Computed values

RPBE on r2SCAN+rVV10 geometries predicts that V adatom on free-standing O-doped 1H-MoSe₂ monolayer (one upper-face Se replaced by O) (remark: the same calculation in r2SCAN+rVV10 missed its lab check) has an ETS − E_free atom for penetration through the sheet of -0.25 eV and an energy relative to an adatom on the pristine sheet at the transition state for passing through of 1.30 eV.
r2SCAN+rVV10 predicts that one O atom on free-standing graphene with a divacancy whose 4 rim atoms each carry one H (remark: r2SCAN+rVV10 missed the one such barrier measured) has a TS energy for crossing the sheet (free-atom reference) of -1.50 eV, a transition-state energy for crossing the sheet vs. ½ O₂ of 1.31 eV and a transition-state energy for passing through, relative to an adatom on the pristine sheet of 0.30 eV.